- Ge7 Se7 Sn1 Te1 (space group Pmm2), neutral point defect Sn_Ge (site 4 of 5), calculated in a cell of 32 atoms: r2SCAN mean outward shift of the defect site's first shell of neighbours 0.072 Å, largest shift of a host atom 0.096 Å
- Al1 Ga3 Ni3 Pd1 (space group R3), neutral point defect Ni_Al, calculated in a cell of 32 atoms: r2SCAN mean outward shift of the defect site's first shell of neighbours -0.016 Å, largest shift of a host atom 0.111 Å
- Ge4Bi3InTe10 (space group Pm), neutral Ge vacancy (site 2 of 4), 36-atom cell: r2SCAN+rVV10 mean outward shift of the defect site's first shell of neighbours -0.050 Å, largest shift of a host atom 0.231 Å
- Ge1 Ru6 Si5 (space group Pmmm), neutral point defect V_Ru (14-fold site), calculated in a cell of 24 atoms: r2SCAN mean outward shift of the defect site's first shell of neighbours -0.030 Å, largest shift of a host atom 0.103 Å
- Sc4NiIn3 (space group P4/mmm), neutral Sc-on-In antisite (site 2 of 2), 32-atom cell: r2SCAN mean outward shift of the defect site's first shell of neighbours 0.029 Å, largest shift of a host atom 0.334 Å
- As3 Ga1 Ir4 La2 (space group P-4m2), neutral point defect V_Ir (site 3 of 3), calculated in a cell of 30 atoms: r2SCAN mean outward shift of the defect site's first shell of neighbours -0.070 Å, largest shift of a host atom 0.132 Å
- Fr1 Rb3 Te2 (space group P-4m2), neutral point defect V_Rb (site 1 of 3), calculated in a cell of 24 atoms: r2SCAN mean outward shift of the defect site's first shell of neighbours 0.172 Å, largest shift of a host atom 0.205 Å
- S1 Te5 Zn6 (space group Pm), neutral point defect V_Te (site 2 of 5), calculated in a cell of 24 atoms: r2SCAN mean outward shift of the defect site's first shell of neighbours -0.137 Å, largest shift of a host atom 1.299 Å
- Mg3ZrCu4 (space group R-3m), neutral Mg vacancy (8-fold site), 32-atom cell: r2SCAN mean outward shift of the defect site's first shell of neighbours -0.083 Å, largest shift of a host atom 0.158 Å
- ScZn2 (space group P6/mmm), neutral Sc vacancy, 36-atom cell: r2SCAN mean outward shift of the defect site's first shell of neighbours -0.017 Å, largest shift of a host atom 0.060 Å
- CdIn2GeO6 (space group R3), neutral In-on-Ge antisite, 40-atom cell: r2SCAN mean outward shift of the defect site's first shell of neighbours 0.205 Å, largest shift of a host atom 0.273 Å
- Ga1 Mg1 S4 Y1 (space group Imma), neutral point defect Mg_Ga, calculated in a cell of 28 atoms: r2SCAN mean outward shift of the defect site's first shell of neighbours 0.115 Å, largest shift of a host atom 0.127 Å